We ran HSE06, on the structure from r2SCAN, of the electrons alone, at long wavelengths on monoclinic Gd2O3 [C2/m] and found that its index of refraction is 2.014 and its linear birefringence is 0.039. In experiments on it, the refractive index is 2.04 (B-type, at 589 nm, only one index listed).